Calculated properties

formula & symmetry & system & theory & remark & result & expt. \\
\hline
tetragonal WO3 & P4/ncc & +3% uniaxial strain along [110], other dimensions held & PBEsol & doubtful & m$_h$* (harmonic average over directions) 1.726 m_0 & - \\
CdSn$_2$GeO$_4$ & Cm & - & optB88-vdW & doubtful & m$_h$* (harmonic average over directions) 1.663 m_0 & - \\
TiSiC2 & P63mc & - & PBE & - & m$_h$* (harmonic average over directions) 1.716 m_0 & - \\
Pb$_6$SeTe$_5$ & P$\bar{3}$m1 & +2% strain along the [11$\bar{2}$0] axis, no transverse cell relaxation & PBEsol & doubtful & m$_h$* (harmonic average over directions) 0.110 m_0 & - \\
InGaTe2 & - & sheet & r2SCAN & doubtful & m$_h$* (harmonic average over directions) 2.151 m_0 & - \\
ScIn$_3$N$_4$ & Cm & - & r2SCAN & - & m$_h$* (harmonic average over directions) 0.375 m_0 & - \\
InAl$_3$P$_2$As$_2$ & Pmm2 & uniaxial strain ε = +0.8% along [100] & PBEsol+D3 & - & m$_h$* (harmonic average over directions) 0.250 m_0 & - \\
AlPO$_4$ & Pnma & - & r2SCAN & - & m$_h$* (harmonic average over directions) 1.820 m_0 & - \\
CsY$_2$CuS$_4$ & Cmcm & - & PBEsol & doubtful & m$_h$* (harmonic average over directions) 0.658 m_0 & - \\
InAl$_2$N$_3$ & P6$_3$mc & - & PBE & - & m$_h$* (harmonic average over directions) 0.720 m_0 & - \\
2H-SiC & - & +1.6% (10$\bar{1}$0) biaxial strain & GFN1-xTB (tight binding) & - & m$_h$* (harmonic average over directions) 1.023 m_0; strain energy per atom 8.096 meV atom⁻¹; mean biaxial stress (tension positive) 7.047 GPa & unstrained SiC (4H, P63mc): hole mass = 1 m_e (density-of-states) \\
W$_2$SSe$_3$ & Pmn2$_1$ & - & r2SCAN & - & m$_h$* (harmonic average over directions) 0.750 m_0 & - \\
Cs$_3$Rb$_2$Br$_2$I$_3$ & I4/mmm & uniaxial strain ε = +0.8% along [001] & PBE & - & m$_h$* (harmonic average over directions) 1.157 m_0; strain energy per atom 0.300 meV atom⁻¹; uniaxial stress σ (positive in tension) 0.232 GPa & - \\
Pb$_2$HfTiO$_6$ & P4mm & - & PBE & - & m$_h$* (harmonic average over directions) 0.560 m_0; VRH shear modulus G 44.20 GPa; Young's modulus E in the Hill approximation 115.6 GPa; total-energy difference E − E_Pmm2 -5.66 meV atom⁻¹; VRH Poisson's ratio 0.308 & - \\
TiO$_2$ & P3$_2$21 & in the SnO$_2$ lattice & LDA & - & m$_h$* (harmonic average over directions) 1.891 m_0 & unstrained TiO2 (anatase, I41/amd): hole mass = 0.8 m_e \\
K$_2$TaNbO$_6$ & P4mm & uniaxial strain ε = -1.5% along [100] & optB88-vdW & - & m$_h$* (harmonic average over directions) 1.504 m_0 & - \\
Sr$_3$Zr$_2$HfO$_9$ & P$\bar{3}$m1 & in the Ba$_3$Zr$_2$HfO$_9$ lattice & PW91 & - & m$_h$* (harmonic average over directions) 1.313 m_0 & - \\
HfTiO4 & I41md & at 15 GPa & revTPSS & - & m$_h$* (harmonic average over directions) 1.854 m_0 & - \\
ZnSnO$_3$ & R3c & -3.6% (0001) biaxial strain & PBE & - & m$_h$* (harmonic average over directions) 1.613 m_0; strain energy per atom 32.79 meV atom⁻¹; mean biaxial stress (tension positive) -12.47 GPa & - \\
Ta$_2$O$_5$ & Cmmm & uniaxial strain ε = +0.8% along [100] & PBEsol & - & m$_h$* (harmonic average over directions) 2.162 m_0 & - \\
K$_2$CuSb & Cmcm & -2% (001) biaxial strain & PBE & - & m$_h$* (harmonic average over directions) 1.262 m_0; strain energy per atom 2.905 meV atom⁻¹; mean biaxial stress (tension positive) -0.681 GPa & - \\
HfSiC$_2$ & P3m1 & +2% strain along the [0001] axis, no transverse cell relaxation & PBEsol & - & m$_h$* (harmonic average over directions) 0.683 m_0; strain energy per atom 3.765 meV atom⁻¹; uniaxial stress σ (positive in tension) 4.840 GPa & - \\
Ga$_3$AlAs$_4$ & Pmm2 & +1% (100) biaxial strain & PBEsol & - & m$_h$* (harmonic average over directions) 0.096 m_0; strain energy per atom 1.969 meV atom⁻¹; mean biaxial stress (tension positive) 1.470 GPa & - \\
rhombohedral FeF$_3$ & - & - & PBEsol & doubtful & m$_h$* (harmonic average over directions) 1.297 m_0 & - \\
Mg$_3$ZnTe$_4$ & P$\bar{4}$3m & +1% (111) biaxial strain & TPSS & - & m$_h$* (harmonic average over directions) 0.372 m_0; strain energy per atom 0.877 meV atom⁻¹; mean biaxial stress (tension positive) 0.672 GPa & - \\
Sc$_4$InN$_5$ & R$\bar{3}$m & - & LDA (VWN) & - & m$_h$* (harmonic average over directions) 0.386 m_0 & - \\
monoclinic ZrMo$_2$O$_8$ & C2/c & - & PBE & - & m$_h$* (harmonic average over directions) 1.945 m_0 & - \\
ZrSi$_2$O$_6$ & C222 & - & r2SCAN & doubtful & m$_h$* (harmonic average over directions) 1.915 m_0 & - \\
cubic SrTiO$_3$ & Pm$\bar{3}$m & -1% (001) biaxial strain & LDA & doubtful & m$_h$* (harmonic average over directions) 1.185 m_0 & - \\
WO$_2$ & P6$_3$/mmc & - & rVV10 & - & m$_h$* (harmonic average over directions) 0.444 m_0; VRH shear modulus G 60.98 GPa; Young's modulus E in the Hill approximation 154.8 GPa; second-order elastic constant C$_{11}$ 503.4 GPa; second-order elastic constant C$_{12}$ 168.5 GPa & - \\
YSc2In2N5 & Imm2 & +1% biaxial strain in the (001) plane & PBEsol & doubtful & m$_h$* (harmonic average over directions) 0.387 m_0 & - \\
GaAl$_5$N$_6$ & Pm & - & PBEsol & doubtful & m$_h$* (harmonic average over directions) 0.641 m_0 & - \\